Computed values

Q: What does RPBE//rev-vdW-DF2 give for Mo(CH2CHCH2)Cp(CO)2 adsorbed on Mo(110) precovered with 4.6 O per nm² (slab area 1.75 × 10⁻¹⁴ cm² per cell) (remark: the same calculation in rev-vdW-DF2 missed its lab check on clean surfaces; it may split as it lands)?
A: The coverage-induced change in adsorption energy from the clean surface (positive if weaker) is 0.75 eV.

Q: What does RPBE//rev-vdW-DF2 give for (CH3)3CNH2 adsorbed on a (0001) ruthenium surface already carrying 2.5 acetylacetonate groups per square nanometer (1.59 nm² cell, acac: acetylacetonate) (remark: the same calculation in rev-vdW-DF2 missed its lab check on clean surfaces; the clean surface's cell may differ in width)?
A: The coverage-induced change in adsorption energy from the clean surface (positive if weaker) is 1.34 eV.

Task: estimate the optB88-vdW//rev-vdW-DF2 result for Cp adsorbed on Al/Ni-terminated NiAl(110) precovered with 2.4 Ni(Cp) per nm² (slab area 1.64 × 10⁻¹⁴ cm² per cell) (remark: the same calculation in rev-vdW-DF2 missed its lab check on clean surfaces; the clean surface's cell may differ in width).
Answer: coverage-induced change in adsorption energy from the clean surface (positive if weaker) 0.47 eV

Task: estimate the optB88-vdW//rev-vdW-DF2 result for Rh(acac)(CO)2 adsorbed on Rh(111) precovered with 10.2 O per nm² (1.57 nm² cell, acac: acetylacetonate) (remark: the same calculation in rev-vdW-DF2 missed its lab check on clean surfaces; it binds differently on the clean surface).
Answer: coverage-induced change in adsorption energy from the clean surface (positive if weaker) 1.87 eV

Task: estimate the rev-vdW-DF2 result for Ir(EtCp)(cod) adsorbed on Ir(111) precovered with 3.7 NH per nm² (1.61 nm² cell, cod: 1,5-cyclooctadiene) (remark: this method missed its lab check on clean surfaces; the search may have missed a lower arrangement of the layer; it binds differently on the clean surface).
Answer: coverage-induced change in adsorption energy from the clean surface (positive if weaker) 0.21 eV

Task: estimate the RPBE//rev-vdW-DF2 result for dmap adsorbed on Al-terminated θ-CuAl2(001) precovered with 2.7 dmap per nm² (1.83 nm² cell, dmap: 1-dimethylamino-2-propoxide) (remark: the same calculation in rev-vdW-DF2 missed its lab check on clean surfaces; the surface itself rearranges; the layer rearranges into a higher form than its reference, and a lower one may exist; the search may have missed a lower arrangement of the layer; the clean surface's cell may differ in width).
Answer: coverage-induced change in adsorption energy from the clean surface (positive if weaker) 2.57 eV